| Compound | Space group | Case | Method | Remark | ΔE vs. FCC [meV atom⁻¹] |
|---|---|---|---|---|---|
| 4H-Au | P63/mmc | started as P63/mmc | HISS+SOC | doubtful: it includes the strain energy of another functional's geometry | 17.92 |
| Pt | R-3m, rhombohedral | - | HSE06 | doubtful: it includes the strain energy of another functional's geometry | 49.21 |